Simulation summary

With r2SCAN molecular dynamics, we obtain for a recoiling Al atom in AlN in P63mc (wurtzite structure, bonded to 4 N, 192-atom cell at 0 K, kicked about 3° off [10-10], 59° from pointing at a bonded neighbour, on a line that passes 0.5 Å from the N atom 3.6 Å ahead) (remark: not checked against measurements) a stored defect energy after relaxation (97.2 eV PKA) of 11.48 eV and a stored defect energy after relaxation (106 eV PKA) of 11.48 eV. With RPBE on r2SCAN geometries, we obtain for a primary knock-on arsenic atom in GaInAs2 (CuAu-ordered zinc blende lattice, site with 2 Ga and 2 In neighbours, 144-atom simulation cell at 0 K, 11.9 eV recoil launched along [1 -0.03 0.14], 47° from the nearest bond direction, its line passing 1.8 Å from the Ga atom 4.5 Å in front, single trajectory) (remark: not checked against measurements) a stored energy of the relaxed damage of 5.00 eV. Calculations on a primary knock-on antimony atom in AlSb in F-43m (single 13.1 eV recoil event, 4 Al nearest neighbours, 144-atom supercell at 0 K, initial velocity ~3° from [111] and 68° from the vector to one of those neighbours, aimed to miss the Al atom 4.6 Å ahead by 2.3 Å) with PBEsol on r2SCAN geometries (remark: not checked against measurements) yield a stored energy of the relaxed damage of 5.51 eV. Calculations on a primary knock-on tellurium atom in Sb2Te3 (tetradymite structure, 3 bonded Sb neighbours, 140-atom simulation cell, 0 K, lattice from r2SCAN+rVV10, PKA velocity along [0.68 -1 0.32 0.05], misaligned 28° from the nearest bond direction, straight-line closest approach 1.2 Å to the Te atom 4.1 Å downstream, single MD trajectory after a 18.8 eV recoil) with RPBE on r2SCAN geometries (remark: not checked against measurements) yield a stored energy of the relaxed damage of 3.26 eV.